According to MVS, rhombohedral strontium nitride fluoride (Sr2NF) in R-3m (remark: doubtful) has an effective mass of electrons of 0.40 m0.